We ran HSE06 on the (010) surface of orthorhombic VW2GeSi5 [Fmm2, no. 42] (20.4 Å film) and found that its calculated Eg is 0.0 eV.
When a (100)-oriented film of BaAgCuSb2 (about 7 Å thick (on the ordered crystal's own axes), with Au for the outermost Cu) is calculated with HSE06, the calculated Eg is 0.0 eV.